Relaxed structures from a DFT study of these cases:
- an O vacancy with added N near the interface of amorphous HfO2 on amorphous Al2O3
- an O vacancy near the interface of amorphous HfO2 on amorphous Al2O3

They can include metastable forms and reference structures, such as a clean host or a free molecule. Learned potentials proposed many of the starting structures, and made any amorphous part.

A periodic cell (Al52Hf40NO157, charge -1), relaxed in HSE06:
250
Lattice="11 0 0 0 11 0 0 0 23.3476" pbc="T T T"
Al 3.326 7.194 0.01
O 0.751 4.556 0.148
Hf 0.051 6.6 0.224
Hf 1.186 9.546 0.334
Hf 4.687 2.322 0.436
O 2.392 0.221 0.516
O 9.659 3.115 0.502
O 3.767 5.482 0.52
O 7.161 7.304 0.616
Hf 8.162 1.872 0.767
Hf 8.079 8.994 1.02
Hf 4.52 10.027 0.957
O 10.067 8.285 1.123
O 1.739 7.651 1.163
O 4.426 7.843 1.337
O 8.597 0.031 1.468
O 7.449 5.009 1.575
O 0.987 1.991 1.678
O 6.329 9.861 1.758
Hf 5.334 5.843 1.88
O 4.385 1.161 1.991
O 5.043 3.781 1.979
O 10.174 5.687 2.006
Hf 0.069 3.825 2.155
O 0.847 9.916 2.338
O 7.038 1.781 2.601
O 3.395 9.959 2.597
Hf 2.337 0.76 2.744
O 1.613 4.47 3.086
Hf 2.877 8.028 3.06
Hf 10.631 8.396 3.139
O 8.442 9.059 3.131
Hf 8.419 5.3 3.305
O 3.877 6.305 3.334
Hf 7.409 10.918 3.336
O 9.54 3.527 3.53
O 6.598 6.495 3.485
Hf 5.299 2.669 3.686
O 1.151 7.256 3.721
O 3.483 1.863 4.129
O 9.394 6.998 4.186
O 7.096 4.003 4.325
O 1.252 0.909 4.439
O 8.951 0.614 4.5
O 4.512 4.265 4.649
Hf 2.6 5.192 4.645
Hf 7.442 7.967 4.727
O 6.351 9.79 4.685
O 3.227 8.628 4.911
O 10.743 9.213 4.968
Hf 8.376 2.562 5.078
O 6.452 1.633 5.203
Hf 10.757 0.16 5.493
O 1.89 3.551 5.584
Hf 5.682 5.596 5.711
O 7.702 6.096 5.792
O 5.73 7.63 5.843
Hf 4.635 9.339 6.02
O 4.189 0.33 6.101
Hf 2.626 1.671 6.091
O 10.036 5.14 6.123
O 1.31 6.085 6.082
Hf 10.524 7.224 6.075
O 10.266 2.124 6.23
O 8.549 8.654 6.215
O 3.783 5.931 6.488
O 1.424 0.072 6.812
O 8.075 3.23 6.926
Hf 0.611 4.162 7.032
O 4.328 2.873 7.083
Hf 5.643 1.3 7.261
O 0.905 8.25 7.331
O 9.913 10.659 7.393
Hf 8.412 5.162 7.488
O 7.735 0.899 7.638
O 6.234 5.044 7.584
Hf 7.941 9.908 7.579
Hf 2.516 6.982 7.73
O 5.9 10.15 7.662
O 1.616 2.468 7.842
O 3.699 8.723 7.841
O 9.592 6.974 7.852
Hf 9.439 1.895 8.157
O 10.029 3.877 8.402
O 1.491 5.317 8.435
Hf 0.67 9.999 8.361
O 3.926 0.793 8.672
Hf 4.844 4.077 8.723
O 5.991 2.422 9.002
O 0.007 0.856 9.332
O 4.094 5.957 9.353
O 8.393 9.316 9.362
Hf 4.322 9.917 9.433
O 8.345 5.578 9.54
Hf 2.291 1.679 9.595
O 2.158 10.374 9.736
O 3.097 3.591 9.787
Hf 9.452 7.454 9.839
O 2.075 7.32 9.902
O 5.801 8.472 10.05
O 10.962 8.841 9.954
O 9.014 2.283 10.166
Hf 2.021 5.294 10.384
O 5.911 10.984 10.409
Hf 9.458 4.287 10.621
O 0.549 3.858 10.733
O 5.677 4.009 10.903
Hf 4.588 7.106 10.935
Hf 5.657 1.919 10.973
O 10.507 6.197 11.035
Hf 7.269 9.643 11.088
O 3.628 8.907 11.183
Hf 10.277 0.885 11.281
O 3.773 1.518 11.255
O 8.308 7.875 11.408
Hf 1.529 8.934 11.381
O 1.349 1.529 11.477
O 8.396 0.219 11.898
O 3.175 5.971 11.996
O 6.15 6.495 12.112
Al 6.611 4.771 12.177
O 10.969 10.216 12.171
N 8.444 4.561 12.324
Al 0.799 3.177 12.351
Al 2.737 1.229 12.71
O 6.514 1.898 12.781
O 10.372 2.211 12.803
O 1.109 7.457 12.767
Al 10.628 6.377 12.851
Al 7.523 7.386 12.962
O 6.838 9.118 12.986
O 0.579 4.847 13.141
O 2.176 10.431 13.101
O 2.218 2.934 13.384
Al 8.117 1.007 13.538
Al 2.641 6.618 13.605
O 4.2 0.656 13.662
O 9.105 6.927 13.755
O 6.46 4.379 13.933
O 3.523 8.157 13.94
Al 0.362 10.517 13.952
Al 8.229 4.165 14.126
Al 3.548 9.997 14.249
Al 5.606 1.462 14.264
O 9.577 0.181 14.394
O 8.513 2.49 14.5
O 4.328 5.787 14.473
O 6.881 0.295 14.656
Al 1.472 4.117 14.701
O 6.684 7.389 14.734
Al 6.787 9.504 14.738
O 0.883 1.085 14.832
Al 10.25 2.007 14.9
Al 4.823 7.455 14.985
O 0.37 9.185 15.002
O 1.925 5.85 15.085
Al 5.26 4.501 15.185
O 10.787 3.765 15.308
O 5.084 9.437 15.296
O 5.177 2.673 15.518
O 8.428 5.114 15.708
Al 8.358 7.252 15.65
O 8.271 9.127 15.651
O 3.097 10.836 15.778
Al 2.169 1.332 16.024
O 2.346 3.185 15.986
Al 9.24 10.596 16.21
O 10.018 6.981 16.294
Al 10.261 5.129 16.432
O 9.891 1.377 16.541
Al 0.088 8.391 16.468
O 4.244 7.251 16.653
Al 2.31 6.241 16.825
O 5.792 4.886 16.881
Al 4.33 10.258 16.986
O 1.612 7.842 17.237
Al 5.554 2.327 17.273
Al 7.59 4.84 17.335
O 0.773 5.389 17.338
O 7.255 2.926 17.435
O 7.394 6.988 17.373
O 10.38 9.796 17.409
O 8.01 0.129 17.516
O 5.371 0.624 17.545
Al 8.605 1.801 17.583
O 2.505 1.55 17.732
Al 5.639 7.531 17.7
Al 2.484 3.386 17.777
O 3.185 5.126 17.929
O 5.541 9.247 17.891
O 9.555 4.451 17.958
O 2.961 10.059 18.197
O 4.421 3.131 18.46
Al 4.889 4.954 18.472
Al 6.756 10.394 18.517
Al 2.091 8.666 18.693
O 1.137 3.517 18.976
Al 0.153 5.033 19.024
O 7.577 5.175 19.119
O 5.297 6.591 19.127
Al 10.646 10.415 19.076
Al 2.681 0.511 19.231
O 9.167 2.124 19.19
Al 7.994 7.042 19.207
O 7.598 8.954 19.351
O 0.848 0.621 19.515
O 9.691 6.954 19.509
Al 8.776 3.901 19.602
O 0.601 9.018 19.582
O 1.09 6.272 19.957
O 3.002 7.963 19.991
O 6.693 0.458 20.069
Al 0.973 2.27 20.197
O 2.728 1.986 20.297
O 5.306 4.48 20.288
O 9.441 10.807 20.308
Al 3.939 3.228 20.389
Al 10.985 7.598 20.423
Al 8.244 1.316 20.501
O 3.777 10.666 20.523
O 10.231 4.29 20.559
Al 2.668 6.337 20.777
O 7.789 3.067 20.851
Al 5.743 6.156 20.933
O 7.238 7.108 20.925
O 2.948 4.558 21.123
Al 7.25 8.848 21.075
Al 3.984 8.92 21.141
Al 5.277 0.344 21.234
O 5.044 2.288 21.43
O 5.662 9.434 21.523
Al 6.354 3.55 21.628
O 4.33 7.005 21.701
O 0.469 2.447 21.907
Al 9.564 10.661 22.047
O 0.087 8.122 22.14
O 8.5 1.046 22.276
Al 10.371 3.916 22.344
O 6.439 5.171 22.355
O 1.947 6.389 22.434
O 8.384 9.367 22.365
O 9.445 5.588 22.732
O 3.138 9.01 22.792
Al 2.504 4.608 22.895
O 0.07 10.975 22.854
O 5.162 0.439 23.019
O 2.822 2.85 23.24
Al 1.345 1.614 23.282
O 6.606 2.783 23.293
Al 7.78 5.773 23.331

A periodic cell (Al52Hf40O158), relaxed in r2SCAN:
250
Lattice="11 0 0 0 11 0 0 0 23.3476" pbc="T T T"
Al 7.782 5.743 0.006
Al 3.326 7.171 0.037
O 0.748 4.535 0.153
Hf 0.052 6.589 0.208
Hf 4.692 2.294 0.439
Hf 1.18 9.532 0.369
O 2.4 0.2 0.535
O 9.655 3.115 0.518
O 3.757 5.463 0.548
O 7.133 7.276 0.624
Hf 8.17 1.85 0.755
Hf 8.086 8.967 1.015
Hf 4.52 10.001 0.978
O 10.086 8.294 1.099
O 1.7 7.624 1.238
O 8.595 0 1.433
O 4.422 7.823 1.362
O 7.478 5.004 1.613
O 0.975 1.979 1.668
O 6.332 9.825 1.758
Hf 5.375 5.831 1.869
O 4.411 1.143 2.007
O 5.064 3.761 1.957
O 10.228 5.729 2.038
Hf 0.074 3.816 2.154
O 0.86 9.905 2.369
O 7.075 1.776 2.596
O 3.413 9.944 2.639
Hf 2.333 0.744 2.742
O 1.649 4.418 3.083
Hf 2.921 8.011 3.12
Hf 10.69 8.273 3.106
O 8.471 9.037 3.116
Hf 7.408 10.894 3.309
Hf 8.443 5.314 3.377
O 3.935 6.304 3.389
O 9.553 3.537 3.546
O 6.594 6.502 3.485
Hf 5.313 2.643 3.663
O 1.223 7.164 3.841
O 3.501 1.823 4.143
O 9.46 7.019 4.19
O 7.055 3.973 4.302
O 8.972 0.551 4.44
O 1.245 0.942 4.413
O 4.491 4.236 4.598
Hf 2.598 5.163 4.632
Hf 7.516 7.985 4.726
O 6.352 9.771 4.659
O 10.81 9.152 4.946
Hf 8.404 2.504 5.021
O 3.282 8.602 4.974
O 6.481 1.571 5.18
Hf 10.765 0.124 5.441
Hf 5.783 5.574 5.531
O 1.873 3.58 5.64
O 7.84 6.004 5.589
O 5.779 7.585 5.849
Hf 4.721 9.343 6.035
Hf 2.633 1.691 6.064
O 10.264 5.237 6.131
Hf 10.753 7.281 6.099
O 4.209 0.338 6.215
O 10.224 2.018 6.179
O 1.54 6.144 6.226
O 8.518 8.67 6.252
O 3.929 5.654 6.687
O 1.442 0.13 6.777
O 8.15 3.272 6.822
O 4.409 2.86 6.941
Hf 5.715 1.351 7.243
Hf 0.787 4.301 7.236
O 9.957 10.613 7.338
O 6.416 5.085 7.387
Hf 8.547 5.186 7.383
O 1.044 8.297 7.399
Hf 8.003 9.964 7.615
O 7.763 0.971 7.705
O 5.97 10.201 7.655
Hf 2.725 6.998 7.837
O 1.752 2.54 7.922
O 9.655 7.014 7.854
O 3.798 8.791 7.875
Hf 9.493 1.982 8.12
O 10.113 3.898 8.311
Hf 4.778 4.342 8.319
Hf 0.713 10.085 8.346
O 1.579 5.471 8.708
O 4.286 1.062 8.863
O 6.323 3.018 9.124
O 4.348 6.162 9.179
O 10.839 0.89 9.34
O 8.449 9.39 9.416
Hf 4.387 10.113 9.424
O 8.193 5.588 9.469
O 2.216 10.58 9.629
Hf 2.337 1.991 9.793
O 3.819 3.378 9.836
Hf 9.441 7.515 9.808
O 0.042 8.814 9.913
O 2.383 7.466 9.993
O 5.811 8.602 10.028
O 8.856 2.414 10.192
O 5.989 0.133 10.434
O 1.307 3.719 10.627
Hf 7.773 4.049 10.586
Hf 5.343 2.084 10.777
Hf 1.514 5.742 10.809
Hf 4.462 7.332 10.781
O 10.511 6.243 10.95
Hf 7.255 9.72 11.091
O 3.686 9.197 11.204
Hf 10.179 0.96 11.276
O 3.63 1.381 11.411
O 5.89 4.112 11.409
O 8.218 7.814 11.382
Hf 1.578 9.139 11.361
O 1.242 1.449 11.544
O 8.359 0.269 11.911
O 3.404 5.782 12.051
O 10.88 10.243 12.125
Al 0.811 3.183 12.241
O 5.885 6.703 12.185
O 8.664 4.587 12.398
O 1.416 7.407 12.385
Al 9.979 5.829 12.62
O 6.307 1.821 12.695
Al 5.21 5.164 12.719
Al 2.579 1.188 12.837
O 10.351 2.302 12.798
O 0.539 4.917 12.835
Al 7.361 7.438 12.94
O 6.837 9.192 13.007
O 2.091 10.355 13.121
O 2.163 2.972 13.39
Al 7.946 1.017 13.497
Al 2.572 6.637 13.53
O 8.87 6.769 13.719
O 3.99 0.688 13.873
Al 0.235 10.475 13.908
O 6.37 4.427 13.956
O 3.472 8.104 13.971
Al 8.085 4.195 14.098
Al 5.483 1.469 14.227
Al 3.441 9.949 14.305
O 9.49 0.188 14.36
O 8.411 2.518 14.379
O 4.406 5.677 14.371
O 6.778 0.334 14.694
Al 1.483 4.045 14.709
O 6.597 7.404 14.748
O 0.849 1.05 14.753
Al 10.18 2.031 14.763
Al 6.722 9.548 14.759
O 0.298 9.087 14.891
O 1.959 5.781 15.003
Al 4.792 7.472 14.984
O 10.742 3.831 15.155
Al 5.287 4.441 15.337
O 5.013 9.427 15.301
O 5.148 2.657 15.57
O 8.212 9.129 15.647
O 8.354 5.063 15.703
Al 8.272 7.245 15.655
O 2.918 10.654 15.863
Al 2.085 1.225 16.042
O 2.269 3.096 16.003
O 9.955 6.966 16.239
Al 9.188 10.618 16.177
O 9.838 1.443 16.448
Al 10.207 5.12 16.377
Al 0.051 8.37 16.41
O 4.212 7.149 16.613
Al 2.275 6.2 16.792
O 5.784 4.893 16.961
Al 4.263 10.194 17.019
O 1.589 7.818 17.188
Al 5.53 2.249 17.319
O 0.724 5.375 17.28
O 10.379 9.818 17.334
Al 7.594 4.8 17.372
O 7.37 6.957 17.373
O 8.004 0.13 17.517
O 7.216 2.892 17.464
O 5.333 0.549 17.557
Al 8.607 1.808 17.579
O 2.494 1.474 17.741
Al 5.602 7.457 17.696
Al 2.469 3.308 17.786
O 9.507 4.415 17.914
O 3.155 5.062 17.879
O 5.52 9.177 17.869
O 2.95 9.999 18.269
O 4.391 3.081 18.483
Al 4.841 4.908 18.519
Al 6.736 10.351 18.498
Al 2.049 8.605 18.688
O 1.092 3.488 18.94
Al 0.124 5.026 18.993
Al 10.613 10.386 19.043
O 7.567 5.155 19.147
O 5.238 6.557 19.142
O 9.188 2.1 19.189
Al 7.988 7.017 19.207
Al 2.648 0.465 19.274
O 7.602 8.924 19.335
O 0.81 0.589 19.513
O 9.696 6.876 19.458
O 0.543 8.971 19.532
Al 8.763 3.874 19.617
O 1.089 6.242 19.934
O 2.963 7.941 20.014
O 6.677 0.424 20.056
Al 0.913 2.252 20.184
O 2.675 1.97 20.304
O 5.279 4.449 20.311
O 9.418 10.764 20.291
Al 3.903 3.188 20.428
Al 10.961 7.558 20.405
Al 8.236 1.277 20.488
O 10.222 4.272 20.552
O 3.744 10.655 20.572
O 7.76 3.026 20.831
Al 2.648 6.317 20.797
O 7.228 7.086 20.918
Al 5.73 6.135 20.953
O 2.921 4.536 21.138
Al 7.242 8.829 21.068
Al 5.272 0.312 21.247
Al 3.958 8.898 21.159
O 5.028 2.248 21.439
O 5.649 9.404 21.51
Al 6.342 3.521 21.633
O 4.32 6.983 21.721
O 0.444 2.428 21.908
Al 9.571 10.628 22.036
O 0.066 8.091 22.111
O 8.518 1.028 22.26
Al 10.367 3.898 22.347
O 6.436 5.145 22.371
O 8.38 9.338 22.357
O 1.94 6.383 22.458
O 9.441 5.567 22.737
O 3.12 8.976 22.823
O 0.083 10.951 22.844
Al 2.501 4.583 22.921
O 5.181 0.404 23.036
O 2.822 2.821 23.24
Al 1.338 1.585 23.273
O 6.611 2.76 23.288
